Computed values

According to r²SCAN, CuSeO4 in Cmcm has a magnetization M of 0.00 Bohr magnetons per atom. According to r²SCAN+U, monoclinic MnS2O7 in C2 has a maximum on-site magnetic moment of 4.30 μB, a Js of 0.00 T and an energy gain of the FM state over the most stable alternative spin configuration of -3 meV per magnetic atom. At the GGA-PBE level, triclinic Be2PO2F5 in P1 shows a magnetization M of 0.00 Bohr magnetons per atom. According to r²SCAN, orthorhombic Mn3IrH in Pmm2 has a magnetization M of 0.00 Bohr magnetons per atom.